{"compound": "SnMgPb2Te4", "space_group": "P4mm", "system": "keeping the Pb2CdSnTe4 lattice", "method": "HSE06", "calculated smallest valence-to-conduction band gap at the same k-point [eV]": 0.653}
{"compound": "NaAlAsH", "space_group": "P63mc", "method": "PBEsol", "remark": "without LO-TO splitting", "highest Γ-point phonon frequency [1/cm]": 1607}
{"compound": "VTaSc6O2", "space_group": "Fm-3m", "method": "LDA", "ΔHf [eV atom⁻¹]": -1.22}
{"compound": "Ge3SeS5", "space_group": "R3", "method": "rVV10", "elastic tensor component C33 [GPa]": 35.28, "elastic tensor component C44 [GPa]": 9.25, "Poisson's ratio (Hill)": 0.270}
{"compound": "Sn2TiZrC4", "space_group": "P3m1", "method": "optPBE-vdW", "effective mass of electrons [m_0]": 0.51}
{"compound": "Mo4NbAl", "space_group": "P-3m1", "method": "HSE06", "density of states within about 0.2 eV of the Fermi energy [states/eV per atom]": 0.582, "Voigt–Reuss–Hill shear modulus [GPa]": 81.31, "E_VRH [GPa]": 218.0, "elastic tensor component C11 [GPa]": 360.8, "elastic tensor component C12 [GPa]": 194.5, "elastic tensor component C13 [GPa]": 140.7}
{"compound": "Al2GaBN4", "space_group": "R3m", "method": "PBEsol", "elastic tensor component C13 [GPa]": 99.08, "elastic tensor component C33 [GPa]": 530.6, "elastic tensor component C44 [GPa]": 100.7, "Poisson's ratio (Hill)": 0.313, "HV (empirical estimate) [GPa]": 14.01, "longitudinal acoustic velocity (polycrystalline average) [km s⁻¹]": 9.092}
{"compound": "PdPt2Sb2", "space_group": "R-3m", "system": "+1% uniaxial strain along [1-100]", "method": "r2SCAN-L", "density of states within about 0.2 eV of the Fermi energy [states/eV per atom]": 0.379}
{"compound": "NiSnO3 (nickel stannate)", "space_group": "R-3", "method": "optPBE-vdW", "calculated band gap Eg [eV]": 0.69}
{"compound": "CuRhCa2N", "space_group": "P4/mmm", "method": "HSE06", "density of states within about 0.2 eV of the Fermi energy [states/eV per atom]": 0.326, "Voigt–Reuss–Hill shear modulus [GPa]": 43.77, "E_VRH [GPa]": 110.8, "elastic tensor component C11 [GPa]": 125.8, "elastic tensor component C12 [GPa]": 21.01, "elastic tensor component C13 [GPa]": 40.81}
{"compound": "Sr2Li2BrCl5", "space_group": "P1", "method": "HSE06", "frequency of the lowest Γ-point optical mode (negative values denote imaginary frequencies) [1/cm]": 36.28}
{"compound": "SnGa2HgAs4", "space_group": "I-42m", "method": "PBEsol", "compression modulus [GPa]": 61}
{"compound": "MnIrPtAu", "space_group": "Pmmm", "system": "on the lattice of TiIrPtAu", "method": "PBEsol+DMFT", "maximum dynamically screened moment of a d shell in the paramagnetic state [Bohr magnetons]": 3.846, "instantaneous d-shell moment (maximum over sites) [Bohr magnetons]": 3.966}
{"compound": "Au5SiP", "space_group": "P4/mmm", "method": "r2SCAN+rVV10", "ΔHf [eV atom⁻¹]": 0.26}
{"compound": "BaSnF6", "space_group": "R-3m", "system": "-1% uniaxial strain along [11-20]", "method": "r2SCAN", "static dielectric constant": 8.3}
{"compound": "B7N6As", "space_group": "R3m", "method": "PET-OMat-S (machine-learned potential)", "ΔHf [eV atom⁻¹]": -0.82}
{"compound": "YSc3O", "space_group": "Pm-3m", "system": "under 0.5 GPa pressure", "method": "PET-OMat-S (machine-learned potential)", "frequency of the lowest Γ-point optical mode (negative values denote imaginary frequencies) [1/cm]": 168.6}
{"compound": "HgAg2GeTe4", "space_group": "I-4", "system": "under biaxial strain of +1.5% in the (001) plane, other dimensions fixed", "method": "LDA", "strain energy Es [meV atom⁻¹]": 4.383, "half-trace of the in-plane stress tensor (compression negative) [GPa]": 1.545}
{"compound": "PbHgSe2", "space_group": "P-4m2", "method": "PBEsol", "V/N [Å³/atom]": 33.8}
{"compound": "Ga2Ag2MgSr", "space_group": "P-3m1", "method": "r2SCAN", "c-axis resistivity scaling figure of merit (ρ0λ) [10⁻¹⁶ Ω m²]": 41.59}
{"compound": "Co3RuSc2", "space_group": "R-3m", "method": "MACE-MPA-0 (machine-learned potential)", "remark": "without LO-TO splitting", "highest Γ-point phonon frequency [1/cm]": 289}
{"compound": "MgAgYLa", "space_group": "P4mm", "method": "HSE06", "density of states within about 0.2 eV of the Fermi energy [states/eV per atom]": 0.686, "average electron speed at the Fermi level [10⁵ m/s]": 3.620}
{"compound": "ScFe2MoN", "space_group": "P4/mmm", "method": "mBEEF", "remark": "not the ground state", "calculated band gap Eg [eV]": 0.00}
{"compound": "YK2O6I", "space_group": "Fm-3m", "method": "r2SCAN+D3(BJ)-ATM", "ΔHf [eV atom⁻¹]": -1.98}
{"compound": "SrCa5Se6", "space_group": "C2/m", "method": "r2SCAN", "calculated smallest valence-to-conduction band gap at the same k-point [eV]": 3.178}
{"compound": "KSrBiBr6", "space_group": "P312", "method": "PBEsol", "effective mass of electrons [m_0]": 0.97}
{"compound": "SnVSSe3", "space_group": "Cm", "method": "r2SCAN+D3(BJ)", "ΔHf [eV atom⁻¹]": -0.62}
{"compound": "Zn5Cd3O8", "space_group": "P3m1", "method": "GW (G₀W₀@HSE06)", "calculated band gap Eg [eV]": 1.49}
{"compound": "LiN3", "space_group": "R-3m", "method": "PET-OMAD-S (machine-learned potential)", "frequency of the lowest Γ-point optical mode (negative values denote imaginary frequencies) [1/cm]": 107.7}
{"compound": "TiIr", "space_group": "Cmmm", "method": "vdW-DF-C09", "polycrystalline shear wave velocity [km s⁻¹]": 2.452, "ΘD (elastic) [K]": 335.6}
{"compound": "Rb2NaCaF6", "space_group": "Fm-3m", "system": "at 3 GPa", "method": "HSE06", "remark": "doubtful: a missing or small moment may come from starting with too little spin, or none", "density of states within about 0.2 eV of the Fermi energy [states/eV per atom]": 1.268}
{"compound": "GaScN2", "space_group": "P4/nmm", "system": "keeping the ScInN2 lattice", "method": "HSE06", "remark": "doubtful: a control may not isolate what it is meant to, or may not be quite as described", "calculated band gap Eg [eV]": 1.87}